Simulation summary

At the HSE level, Hg11CdS12 (space group Pm, no. 6) (remark: doubtful: it includes the strain energy of another functional's geometry) shows an energy relative to the composition-weighted average of CdS and HgS in their R3m forms of 0.091 meV atom⁻¹.